Simulation summary

[optB88-vdW] L21 CrCo₂Si(110) surface, 7.9 Å thin film: mean density of states in a window of roughly ±0.2 eV centred on EF = 1.013 states/eV per atom, spin polarization near the Fermi level = 59.49 %, highest spin magnetic moment among all atomic sites = 2.628 μ_B
[r²SCAN+D3(BJ)] CuAl₄, thin (001)-oriented layer, ≈12-Å-thick layer, film plane {311} in the underlying cubic frame: mean density of states in a window of roughly ±0.2 eV centred on EF = 0.373 states/eV per atom
[DFT-r2SCAN] gold, thin (111)-oriented layer, thickness ~12 Å, Ag replacing the outermost Au atoms: mean density of states in a window of roughly ±0.2 eV centred on EF = 0.270 states/eV per atom
[DFT-PBE] φ-AgIn₂(101) surface in I4/mcm, 11.1 Å thin film (remark: doubtful): mean density of states in a window of roughly ±0.2 eV centred on EF = 0.392 states/eV per atom
[PBE+D3(BJ)] Ti4S4TeSe3 in P3m1, sheet, 1 layer: mean density of states in a window of roughly ±0.2 eV centred on EF = 0.283 states/eV per atom
[RPBE+D3] Ag in Fm-3m, (111) surface, 12.0 Å film: mean density of states in a window of roughly ±0.2 eV centred on EF = 0.289 states/eV per atom
[DFT (LDA)] Heusler Co2FeGe in Fm-3m (remark: doubtful): mean density of states in a window of roughly ±0.2 eV centred on EF = 1.158 states/eV per atom, spin polarization near the Fermi level = -62.52 %
[DFT (LDA)] Ti₃AgS₃(0001) surface in P6₃/mmc, 8.9 Å thin film: mean density of states in a window of roughly ±0.2 eV centred on EF = 0.820 states/eV per atom
[LDA (VWN)] β-elemental tin(001) surface in I4₁/amd, 6.3 Å thin film (remark: doubtful): mean density of states in a window of roughly ±0.2 eV centred on EF = 0.565 states/eV per atom
[DFT (LDA)] ScVSi₄, thin (110)-oriented layer, with a thickness of about 8 Å, orientation given in the ordered crystal's own axes: mean density of states in a window of roughly ±0.2 eV centred on EF = 0.663 states/eV per atom
[DFT-PBE] HfMoN₂ in P6̄m2: mean density of states in a window of roughly ±0.2 eV centred on EF = 0.425 states/eV per atom, ⟨vF⟩ = 4.788 10⁵ m/s
[DFT-PBEsol] TiTaC(112̄0) surface in R3m, 7.7 Å thin film: mean density of states in a window of roughly ±0.2 eV centred on EF = 0.910 states/eV per atom